First-principles data

- Eu2AmMoO6 (P-1): r²SCAN+U bulk resistivity times mean free path along the axis where the product is largest 125 ×10⁻¹⁶ Ω m², transport spin polarisation 100 %
- ordered Y2Mg0.5Zn2.5 (P4/mmm): r2SCAN bulk resistivity times mean free path along the axis where the product is largest 23.4 ×10⁻¹⁶ Ω m²
- SrCuIn2 (Cmcm): r2SCAN bulk resistivity times mean free path along the axis where the product is largest 20.9 ×10⁻¹⁶ Ω m²
- Ti5Zn4Ga (P4/mmm): r2SCAN bulk resistivity times mean free path along the axis where the product is largest 27.9 ×10⁻¹⁶ Ω m², transport spin polarisation -2 %
- LaPd4Au (Cmmm): r2SCAN bulk resistivity times mean free path along the axis where the product is largest 20.7 ×10⁻¹⁶ Ω m²
- TaCrGaC (P63mc): r2SCAN bulk resistivity times mean free path along the axis where the product is largest 122 ×10⁻¹⁶ Ω m²
- Ni6InBi (P4/mmm): r2SCAN bulk resistivity times mean free path along the axis where the product is largest 28.0 ×10⁻¹⁶ Ω m², transport spin polarisation 7 %
- HfPt2Cu (P4/mmm): r2SCAN bulk resistivity times mean free path along the axis where the product is largest 38.6 ×10⁻¹⁶ Ω m²
- Na4Ce3PaSe8 (R-3m): r²SCAN+rVV10 bulk resistivity times mean free path along the axis where the product is largest 122 ×10⁻¹⁶ Ω m², transport spin polarisation 99 %
- LaYNb (P4/nmm): r2SCAN bulk resistivity times mean free path along the axis where the product is largest 26.9 ×10⁻¹⁶ Ω m², transport spin polarisation -3 %
- Zr3NbRu4 (Pmmm): r2SCAN bulk resistivity times mean free path along the axis where the product is largest 23.5 ×10⁻¹⁶ Ω m²
- Ti4Ir5Cu (P4/mmm): r2SCAN bulk resistivity times mean free path along the axis where the product is largest 147 ×10⁻¹⁶ Ω m²
- Ca2Au2Al6Si3 (I4mm): r2SCAN bulk resistivity times mean free path along the axis where the product is largest 91.7 ×10⁻¹⁶ Ω m²
- Sc3ZnAl3 (Imm2): r2SCAN bulk resistivity times mean free path along the axis where the product is largest 27.2 ×10⁻¹⁶ Ω m², transport spin polarisation 10 %
- Mg2SnN (P63/mmc): r2SCAN bulk resistivity times mean free path along the axis where the product is largest 65.1 ×10⁻¹⁶ Ω m²
- VGa2Al (I-4m2): r2SCAN bulk resistivity times mean free path along the axis where the product is largest 79.3 ×10⁻¹⁶ Ω m²